formula, space group, system, theory, result
Ta2Si, I4/mcm, +2% isotropic strain within the (100) plane, LDA, lowest optical phonon at the zone centre (negative if imaginary) 97.74 cm⁻¹
LaYAl2O6, I-42m, +1.5% isotropic strain within the (001) plane, SevenNet-0 (machine-learned potential), volume 11 Å³/atom